| crystal | space group | system | theory | remark | result |
|---|---|---|---|---|---|
| VNi6Ge6 | P6/mmm | - | DFT-PBEsol | - | lowest zone-center optical phonon frequency (negative if imaginary) -62.28 cm^-1 |
| Sr2Pd2Ag | C2/c | - | DFT-HSE06 | - | lowest zone-center optical phonon frequency (negative if imaginary) 59.63 cm^-1 |
| AuCd$_{5}$ | No. 11 | - | PET-OMAD-S (machine-learned potential) | doubtful: it relaxed to a cell whose proportions differ from the given one's by over 8% | lowest zone-center optical phonon frequency (negative if imaginary) 28.16 cm^-1 |
| NbPd | P4/nmm | - | DFT-PBEsol | - | lowest zone-center optical phonon frequency (negative if imaginary) 135.9 cm^-1 |
| Pd6S | R-3m | - | DFT-PBEsol | - | lowest zone-center optical phonon frequency (negative if imaginary) -135.1 cm^-1; reflectivity at 589 nm 62.39 %; refractive index n (λ = 589 nm) 2.724; Im(ñ) at 589 nm 3.886; refractive index n (λ = 193 nm) 1.290; Im(ñ) at 193 nm 1.776 |
| body-centered tetragonal NbO$_{2}$ | No. 88 | pressure: 6 GPa | DFT-r2SCAN | - | lowest zone-center optical phonon frequency (negative if imaginary) 66.75 cm^-1 |
| PbGe$_{2}$SeTe$_{2}$ | No. 71 | - | PET-OMat-S (machine-learned potential) | - | lowest zone-center optical phonon frequency (negative if imaginary) -92.41 cm^-1 |
| Ta$_{4}$IrRhCo$_{2}$ | No. 38 | - | MACE-MPA-0 (machine-learned potential) | - | lowest zone-center optical phonon frequency (negative if imaginary) -51.28 cm^-1 |
| RbPtO$_{6}$I | No. 149 | - | MACE-MPA-0 (machine-learned potential) | - | lowest zone-center optical phonon frequency (negative if imaginary) 59.81 cm^-1 |
| SnF4 | C2/c | at 4 GPa | PET-OMat-S+D3(BJ) (machine-learned potential) | - | lowest zone-center optical phonon frequency (negative if imaginary) 114.6 cm^-1 |
| BaSr$_{3}$S$_{4}$ | No. 123 | - | DFT-r2SCAN | - | lowest zone-center optical phonon frequency (negative if imaginary) 55.32 cm^-1 |
| BeZn$_{3}$SeTe$_{3}$ | No. 38 | - | DFT-PBEsol | - | lowest zone-center optical phonon frequency (negative if imaginary) 44.76 cm^-1 |
| TaRuGe | No. 187 | - | PET-OMAD-S (machine-learned potential) | - | lowest zone-center optical phonon frequency (negative if imaginary) 96.47 cm^-1 |
| TiSiO$_{4}$ | No. 65 | - | MACE-MPA-0 (machine-learned potential) | - | lowest zone-center optical phonon frequency (negative if imaginary) 174.6 cm^-1 |
| NbNi$_{5}$ | No. 12 | - | MACE-MPA-0 (machine-learned potential) | - | lowest zone-center optical phonon frequency (negative if imaginary) 139.5 cm^-1 |
| SnGe$_{3}$C$_{6}$ | No. 119 | - | GFN1-xTB (tight binding) | - | lowest zone-center optical phonon frequency (negative if imaginary) 96.47 cm^-1 |